Q: What does DFT-PBEsol give for a sheet of α-SnO [P4/nmm] (2 layers)?
A: The calculated smallest direct gap is 2.120 eV.
As measured, bulk SnO (P4/nmm) has a smallest direct gap of 2.5 eV.

Task: estimate the DFT-PBEsol result for the (110) surface of Fe3Co2Al [P4/mmm] (5.9 Å film).
Answer: net magnetic moment 1.79 μB per atom

Q: What does PET-OMAD-S (machine-learned potential) give for CuSc [Cmcm]?
A: The formation energy is -0.24 eV per atom.

Task: estimate the DFT-PBE result for MoWSi4(100) surface [C2/m] (film thickness 11.8 Å).
Answer: work function 4.49 eV

Task: estimate the DFT-PBE result for Sn3Ge4C3 [Cm].
Answer: mean distance from C to its 4 nearest neighbours 2.199 Å

Task: estimate the HSE06@PBE result for a freestanding sheet of HfSSe [C2/m] (layer count 1) (remark: doubtful: the k-points may have missed a band edge, or a crossing of bands).
Answer: calculated band gap 1.71 eV

Task: estimate the DFT-r2SCAN result for hexagonal tungsten disilicide(0001) surface [P6222] (film thickness 11.0 Å).
Answer: surface energy 2.03 J/m²

Task: estimate the DFT-PBEsol result for Ni2GeSi [Pmc21] (remark: without LO-TO splitting).
Answer: highest zone-center phonon frequency 382 cm⁻¹